First-principles data

According to r2SCAN molecular dynamics, one impact of a neutral 15 eV He atom on adsorbate-free W(100) (incidence ⊥ surface, two top-layer W atoms 1.16 and 1.63 Å off the incident axis, slab T = 0 K, depth from the top host atom (+ below, − above)) (remark: one trajectory, not a mean) has a distance from the impinging particle to its closest neighbor after 18.7 fs of simulation time of 1.48 Å, a distance from the impinging particle to its closest neighbor after 23.7 fs of simulation time of 1.35 Å, a distance from the impinging particle to its closest neighbor after 26.7 fs of simulation time of 1.23 Å, a distance from the impinging particle to its closest neighbor after 30.2 fs of simulation time of 1.41 Å, a distance from the impinging particle to its closest neighbor after 43 fs of simulation time of 1.48 Å and a distance from the impinging particle to its closest neighbor after 52.6 fs of simulation time of 2.82 Å.

According to r2SCAN molecular dynamics, one impact of a neutral 6.8 eV Xe atom on adsorbate-free Pt(111) (incidence angle 45° from the surface normal, impact parameters 1.59 and 1.69 Å to two top-layer Pt atoms, slab at 0 K, depth measured from the topmost host atom, positive inward) (remark: one trajectory, not a mean) has a distance from the impinging particle to its closest neighbor after 113.7 fs of simulation time of 2.24 Å, a distance from the impinging particle to its closest neighbor after 136.4 fs of simulation time of 2.46 Å, a distance from the impinging particle to its closest neighbor after 193.3 fs of simulation time of 2.86 Å, a distance from the impinging particle to its closest neighbor after 246.8 fs of simulation time of 3.45 Å, a distance from the impinging particle to its closest neighbor after 299.8 fs of simulation time of 4.12 Å and a distance from the impinging particle to its closest neighbor after 353.2 fs of simulation time of 4.77 Å.

According to r2SCAN molecular dynamics, one impact of a neutral 35 eV Ar atom on Br/Si(100)-(2×1) (two Br per dimer, one on each atom) (incident along the normal, aimed at a point 0.1 Å from the highest Si atom, on a line that passes 0.77 Å from Br 2.1 Å above the top and 0.10 Å from Si at the top, slab at 0 K, depths below the host's highest atom, negative above it) (remark: one trajectory, not a mean) has a distance from the impinging particle to its closest neighbor after 32.4 fs of simulation time of 2.20 Å, a distance from the impinging particle to its closest neighbor after 41 fs of simulation time of 2.03 Å, a distance from the impinging particle to its closest neighbor after 69.5 fs of simulation time of 3.21 Å, a distance from the impinging particle to its closest neighbor after 82.8 fs of simulation time of 3.47 Å, a distance from the impinging particle to its closest neighbor after 95.6 fs of simulation time of 3.56 Å and a distance from the impinging particle to its closest neighbor after 122.6 fs of simulation time of 4.06 Å.

At the r2SCAN molecular dynamics level, one impact of a neutral 5 eV F atom on surface-fluorinated monoclinic HfO₂(1̄11) (F areal density 18.3 nm⁻²) (normally incident, aimed 1.14 Å from F at height 1.0 Å and 1.30 Å from Hf at depth 0.5 Å, substrate temperature 0 K, depths relative to the highest substrate atom, negative above it) (remark: one trajectory, not a mean) shows a distance from the impinging particle to its closest neighbor after 1.3 fs of simulation time of 2.82 Å, a distance from the impinging particle to its closest neighbor after 10.1 fs of simulation time of 2.26 Å, a distance from the impinging particle to its closest neighbor after 18.9 fs of simulation time of 1.75 Å, a distance from the impinging particle to its closest neighbor after 25.9 fs of simulation time of 1.58 Å, a distance from the impinging particle to its closest neighbor after 29.1 fs of simulation time of 1.64 Å and a distance from the impinging particle to its closest neighbor after 40.8 fs of simulation time of 2.03 Å.